DFT results

DFT (r2SCAN) run on orthorhombic H8La2Yb [#71] finished: formation energy from the elements = -0.7 eV/atom
DFT (r2SCAN) run on monoclinic CLa4S3 [#13] finished: σ_abs/V for a small spherical nanoparticle in water at λ = 400–700 nm = 14 μm²/μm³, σ_abs/V for a small spherical nanoparticle in water at λ = 700–1350 nm = 23 μm²/μm³
r²SCAN shifted to the HSE06 gap run on Ag4BrClF2 [Pmmn] finished: refractive index for 589 nm light polarised parallel to the a-axis = 2.13, refractive index n along [010] at λ = 589 nm = 2.05, refractive index along the c axis at 589 nm = 2.17
DFT (r2SCAN) run on orthorhombic MnPt2Zn2 [#65] finished: average Bader charge of Mn = 0.93 e, average Bader charge of Pt = -0.90 e, average Bader charge of Zn = 0.43 e
DFT (r2SCAN) run on orthorhombic C2FeNb4 [#63] finished: ρλ product along the least favorable axis = 25.1 ×10⁻¹⁶ Ω m², transport spin polarization Pt = 9 %
r²SCAN+rVV10 run on monoclinic LaNa3Te6Y2 [#12] finished: La 5d orbital occupancy per atom = 1.8, La 4f orbital occupancy per atom = 0.2, DOS-weighted average of E − E_VBM over occupied La 4f states = -0.98 eV, Y 4d orbital occupancy per atom = 1.8, Te 5s orbital occupancy per atom = 1.7, DOS-weighted average of E − E_VBM over occupied Te 5s states = -10.06 eV
DFT (r2SCAN) run on Pt5AuZn2 [Pbam] finished: zz component of the Zn electric-field-gradient tensor in its principal axis system = -0.47 ×10²¹ V/m², EFG asymmetry (Zn) = 0.98, magnitude of e²qQ/h at the Zn site = 1.40 MHz, max. NQR freq. (Zn) = 0.371 MHz
DFT (r2SCAN) run on LaYZr2 [P4mm] finished: 5d-projected local density of states at the Fermi level per eV per lanthanum atom = 0.77, 4f-projected local density of states at the Fermi level per eV per lanthanum atom = 0.091, 4d-projected local density of states at the Fermi level per eV per yttrium atom = 0.80, 4d-projected local density of states at the Fermi level per eV per zirconium atom = 0.99
DFT (r2SCAN) run on monoclinic CuGa3Sr3 [#12] finished: DOS(EF) = 0.66 per eV per atom
DFT (r2SCAN) run on orthorhombic Fe3Pd3Rh2 [#47] (remark: metallic, and in good metals electrons carry most of the heat) finished: K/μ = 2.90, P-wave velocity VP = 5.20 km s⁻¹, shear wave velocity = 2.53 km s⁻¹, mean sound velocity vm = 2.84 km s⁻¹, TD = 351 K, minimum lattice thermal conductivity = 0.98 W/mK
r²SCAN+rVV10 run on triclinic Al2Se2Te2Zn [#1] finished: average Bader charge of Zn = 0.71 e, average Bader charge of Al = 2.11 e, average Bader charge of Te = -1.14 e, average Bader charge of Se = -1.33 e
r²SCAN+rVV10 run on Sr4PCl5 [Immm] finished: average electron effective mass = 0.52 mₑ